{"formula": "monoclinic PdNi3Si4 (palladium nickel silicide)", "sg": "Pm", "case": "neutral V_Si defect (site 2 of 4), 32-atom cell, from the pure elements", "xc": "DFT-PBEsol", "ΔEf [eV]": 1.84}
{"formula": "orthorhombic Ge7Sn", "sg": "Pmn21", "case": "neutral V_Ge defect (site 6 of 7), 32-atom cell, Ge-rich", "xc": "MACE-MPA-0 (machine-learned potential)", "ΔEf [eV]": 1.99}
{"formula": "monoclinic Li2Rb2SeS", "sg": "P21/m", "case": "neutral Se_i defect, 24-atom cell, from the pure elements", "xc": "PET-MAD-S 1.6 (machine-learned potential)", "ΔEf [eV]": 0.96}
{"formula": "beta-MgCl2", "sg": "P-3m1", "case": "neutral Li interstitial, under +1% of biaxial strain in the (0001) plane, 27-atom cell, Mg-rich", "xc": "r2SCAN+D3(BJ)", "ΔEf [eV]": 1.83}
{"formula": "delta-WN", "case": "neutral V_W defect, 36-atom cell, W-rich", "xc": "DFT-PBEsol", "ΔEf [eV]": -2.66}
{"formula": "Mo2SSe2Te", "sg": "P3m1", "case": "neutral Te interstitial, 24-atom cell, from the pure elements", "xc": "PET-OMAD-S+D3(BJ) (machine-learned potential)", "ΔEf [eV]": 3.96}
{"formula": "monoclinic GaAl4P5 (gallium aluminum phosphide)", "sg": "Cm", "case": "neutral V_Al defect (site 3 of 4), 30-atom cell, from the pure elements", "xc": "r2SCAN+D3(BJ)", "remark": "doubtful: it includes the strain energy of another functional's geometry", "ΔEf [eV]": 5.68}
{"formula": "wurtzite InAs", "sg": "P63mc", "case": "neutral O_i defect, 36-atom cell, As-rich", "xc": "DFT-PBE", "remark": "doubtful: it includes the strain energy of another functional's geometry", "ΔEf [eV]": -0.41}
{"formula": "monoclinic W3TaGeSi7", "sg": "Cm", "case": "neutral V_W defect (site 1 of 3), 36-atom cell, from the pure elements", "xc": "DFT-PBE", "ΔEf [eV]": 3.37}
{"formula": "tetragonal RbCsFCl", "sg": "P4mm", "case": "neutral V_F defect, 32-atom cell, from the pure elements", "xc": "DFT (LDA)", "remark": "doubtful: it includes the strain energy of another functional's geometry", "ΔEf [eV]": 5.34}
{"formula": "hexagonal NiTe", "case": "neutral Te_Ni defect, under +0.5% of biaxial strain in the (0001) plane, 32-atom cell, Te-rich", "xc": "PET-OMAD-S (machine-learned potential)", "ΔEf [eV]": 2.52}
{"formula": "In2AlP3", "sg": "P3m1", "case": "neutral In vacancy (site 2 of 2), 24-atom cell, from the pure elements", "xc": "PBEsol+D3(BJ)", "remark": "doubtful: it includes the strain energy of another functional's geometry", "ΔEf [eV]": 4.24}
{"formula": "WMoS2Se2", "sg": "Cm", "case": "neutral W vacancy, 36-atom cell, from the pure elements", "xc": "r2SCAN+rVV10", "remark": "doubtful: it includes the strain energy of another functional's geometry", "ΔEf [eV]": 6.20}
{"formula": "tetragonal intermetallic NbCo2Al", "sg": "P4/mmm", "case": "neutral Co_Nb defect, 32-atom cell, from the pure elements", "xc": "DFT (r2SCAN)", "remark": "doubtful: it includes the strain energy of another functional's geometry", "ΔEf [eV]": 0.26}
{"formula": "monoclinic InGaAlP3 (indium gallium aluminum phosphide)", "sg": "Cm", "case": "neutral In_P defect (next to 2 Al, 1 Ga and 1 In), under +1.6% of biaxial strain in the (100) plane (on the ordered crystal's own axes), 36-atom cell, from the pure elements", "xc": "DFT (r2SCAN)", "remark": "doubtful: it includes the strain energy of another functional's geometry", "ΔEf [eV]": 3.66}
{"formula": "tetragonal Li5Cl4Br", "sg": "I4/mmm", "case": "neutral Br_Cl defect (site 1 of 2), 50-atom cell, from the pure elements", "xc": "DFT-PBE", "remark": "doubtful: it includes the strain energy of another functional's geometry", "ΔEf [eV]": 0.55}
{"formula": "tetragonal Pb2SSe", "sg": "P4/mmm", "case": "neutral Se_Pb defect (next to 4 S and 2 Se), 32-atom cell, from the pure elements", "xc": "DFT-PBEsol", "ΔEf [eV]": 2.71}
{"formula": "orthorhombic HfZrO4 (hafnium zirconium oxide)", "sg": "Cmmm", "case": "neutral V_Hf defect, 24-atom cell, from the pure elements", "xc": "DFT-PBEsol", "ΔEf [eV]": 15.39}
{"formula": "Rh3Pb2Se2", "sg": "R-3m", "case": "neutral Rh-on-Pb antisite (8-fold site), 28-atom cell, from the pure elements", "xc": "MACE-MPA-0 (machine-learned potential)", "ΔEf [eV]": 1.95}
{"formula": "trigonal NbScS2Se2", "sg": "P3m1", "case": "neutral S_Se defect (next to 3 Sc), 24-atom cell, from the pure elements", "xc": "DFT (LDA)", "remark": "doubtful: it includes the strain energy of another functional's geometry", "ΔEf [eV]": -0.25}
{"formula": "monoclinic Sn3TiS7Se", "sg": "Cm", "case": "neutral Se_Sn defect (next to 6 S), 24-atom cell, from the pure elements", "xc": "DFT (r2SCAN)", "ΔEf [eV]": 2.37}
{"formula": "Ge3SiO8", "sg": "Cmmm", "case": "neutral O interstitial, 24-atom cell, from the pure elements", "xc": "DFT-PBE", "ΔEf [eV]": 3.78}
{"formula": "InAlAsSb", "sg": "R3m", "case": "neutral Al vacancy, 28-atom cell, from the pure elements", "xc": "DFT-PBEsol", "ΔEf [eV]": 0.95}
{"formula": "monoclinic Co2GeSi", "sg": "P21", "case": "neutral Co_Si defect (next to 7 Co, 5 Ge and 1 Si), 32-atom cell, from the pure elements", "xc": "DFT-PBEsol", "ΔEf [eV]": 2.03}
{"formula": "orthorhombic InAl3PAs2Sb", "sg": "Amm2", "case": "neutral In_Al defect (next to 2 As, 2 P and 2 Sb), 32-atom cell, from the pure elements", "xc": "PET-OMat-S (machine-learned potential)", "ΔEf [eV]": 0.81}
{"formula": "monoclinic BiSb3Se3Te3", "sg": "Pm", "case": "neutral Se_Te defect (next to 2 Bi and 1 Sb), 40-atom cell, from the pure elements", "xc": "revPBE+D3(BJ)", "remark": "doubtful: it includes the strain energy of another functional's geometry", "ΔEf [eV]": -0.15}
{"formula": "t-Te", "case": "neutral V_Te defect, 27-atom cell, from the pure elements", "xc": "LAK", "remark": "doubtful: it includes the strain energy of another functional's geometry", "ΔEf [eV]": 0.09, "measured": "Te (P3121): vacancy formation energy 0.8 eV (single crystal, approximate, from quenched-in acceptor concentration attributed to vacancies, quenching)"}
{"formula": "rhombohedral HfZrC2 (hafnium zirconium carbide)", "sg": "R-3m", "case": "neutral V_C defect, 28-atom cell, from the pure elements", "xc": "r2SCAN+D3(BJ)+SOC", "ΔEf [eV]": 1.64}
{"formula": "RhIr3O8", "sg": "P2/m", "case": "neutral N interstitial, 24-atom cell, from the pure elements", "xc": "DFT (r2SCAN)", "remark": "doubtful: it includes the strain energy of another functional's geometry", "ΔEf [eV]": 3.80}
{"formula": "tetragonal Sc2O2Se", "sg": "I4/mmm", "case": "neutral Se_i defect, 25-atom cell, from the pure elements", "xc": "DFT-PBE", "remark": "doubtful: it includes the strain energy of another functional's geometry", "ΔEf [eV]": 1.13}
{"formula": "LiGaSSe", "sg": "P3m1", "case": "neutral Ga interstitial, 36-atom cell, from the pure elements", "xc": "PBE+D3", "remark": "doubtful: it includes the strain energy of another functional's geometry", "ΔEf [eV]": 1.05}
{"formula": "monoclinic Ge7Si3", "sg": "Cm", "case": "neutral V_Ge defect (site 7 of 7), 30-atom cell, Ge-rich", "xc": "PET-MAD-S 1.6 (machine-learned potential)", "ΔEf [eV]": 2.67}